Within TASK, O vacancy near the amorphous HfO2/amorphous InGaZn4O7 interface (0.8 Å into the amorphous HfO2 from interface 2, at a site bonded to 3 Hf) (remark: one site in one model; shallow levels aren't counted; the defect moves or rebonds away from this site; a lower structure may be missing) is found to have a Fermi-level-independent charge state in the band gap of amorphous InGaZn4O7 of 2 e.
an O vacancy near the interface of amorphous Al2O3 on amorphous InGaZn4O7 (0.4 Å into the amorphous Al2O3 from interface 2, at a site bonded to 2 Al + 1 In) was studied in DFT-r2SCAN (remark: one site in one model; shallow levels aren't counted; a nearby site is lower; a lower state of another sort isn't counted; includes a wider rearrangement of the stack; a lower structure may be missing), where its Fermi-level-independent charge state in the band gap of amorphous InGaZn4O7 equals 2 e.